CaSnTe₂ (#166) by HSE06 with spin-orbit coupling -> Eg,dir − Eg (HSE06+SOC) 0.00 eV, decrease in the HSE06 bandgap on including SOC 0.20 eV
Nb₂CoSi₂ (#12) by r2SCAN -> mass per unit volume 7.06 g/cc, energy above the convex hull of competing phases 19 meV/atom, cohesive energy (E_coh) 6.05 eV/atom, density of states at the Fermi level 0.30 per eV per atom
Hf₃C₂Sb₂ (#164) by r2SCAN -> magnetization M 0.00 Bohr magnetons per atom
K₂In₂GeSe₆ (#9) by r2SCAN+rVV10 -> theoretical band gap Eg 1.53 eV
Hf2Ta2Ni4ZnSn3 (P-42m) by HSE06 -> theoretical band gap Eg 0.40 eV
ThRu₂B₂(111) slab (#70), sites: 1 by RPA, on RPBE's structures -> RPA adsorption energy of H -0.80 eV, RPA adsorption energy of N -1.08 eV, RPA adsorption energy difference ΔE_H* − ΔE_N* 0.28 eV
MgTh₂N₃ (#71) by r2SCAN -> average volume per atom 15.2 Å³ per atom
AlTi₄N₄ (#87) by r2SCAN -> average volume per atom 10.3 Å³ per atom
Hg₂GeSiP₄ (#82) by r2SCAN -> rigidity modulus 43 GPa, modulus of elasticity in tension 109 GPa
FeIrAl₂(213) slab (#139) by r2SCAN -> work function Φ 4.51 eV
CdGeN₂ (#122) by HSE06 with spin-orbit coupling where it matters, averaged at 300 K, over all directions -> average hole effective mass (HSE06) 1.11 mₑ
Nb₃Re₂Sn₂ (#139) by r2SCAN -> rigidity modulus 73.8 GPa, modulus of elasticity in tension 191 GPa
La₂PdI (#123) by a learned potential, on a structure that the potential relaxed and DFT didn't -> MLIP-relaxed volume (no DFT relaxation) 27.64 Å³ per atom, formation energy from a machine-learning potential on its own relaxed structure without DFT relaxation -0.880 eV/atom, ML-potential decomposition energy (negative if stable, structure relaxed by the potential and not by DFT) 166 meV/atom
FeGa₃O₆ (#206) by r2SCAN+U -> max. atomic moment 4.03 μ_B, net magnetization 0.00 T, magnetic energy difference ΔE = E_other − EFM (lowest-energy other order) -15 meV per magnetic atom
BaSrCa₅Bi₂SiO₆ (#38) by HSE06 -> theoretical Eg (direct) 1.43 eV
Cu₂MgZrO₄(001) slab (#10), on: cation by r2SCAN -> cation-site CO adsorption energy -1.96 eV